Calculations on Mg₄La₂AuAg [No. 38] with optB88-vdW yield a mean density of states in a window of roughly ±0.4 eV centred on E_F of 0.657 states/eV per atom.
Calculations on KNaBeGeCl₆ [No. 146] (+1% biaxial strain in the (0001) plane) with DFT-r2SCAN yield a V/N of 28.1 Å³/atom.
With DFT-PBEsol, we obtain for Cu₆Pb [No. 166] a V/N of 13.6 Å³/atom.
With AM05, we obtain for L12 LaSn3 [Pm-3m] (remark: doubtful) a mean density of states in a window of roughly ±0.2 eV centred on E_F of 0.575 states/eV per atom.
With DFT-r2SCAN, we obtain for AlIn₂Sb₃ [No. 44] (+2% uniaxial strain along [100]) a largest Al–ligand distance in the first coordination shell of 3.723 Å and an average lateral strain of -0.015 %.
Calculations on C₁₈H₁₄O₂Se₂ [No. 2] (+3% biaxial strain in the (001) plane) with rVV10 yield an elastic strain energy of 0.971 meV per atom and a direction-averaged in-plane stress σ_ip (positive for tension) of 0.436 GPa.
With DFT-PBEsol, we obtain for YSc₆InN₈ [No. 12] a formation energy per atom of -1.74 eV atom⁻¹.
Calculations on TaAg [No. 129] (on the lattice of TaPd) with r2SCAN+rVV10 yield a mean density of states in a window of roughly ±0.2 eV centred on E_F of 0.810 states/eV per atom and an average Fermi velocity of 4.165 10⁵ m/s.